We ran r2SCAN + SOC on Co15Fe2Y2 (#166) and found that its MAE density is 0.85 MJ/m³, its anisotropy energy E_ani is 0.075 meV per magnetic atom, its anisotropy field is 1.5 T, its magnetic hardness parameter is 0.70 and its upper limit of the energy product is 430 kJ/m³.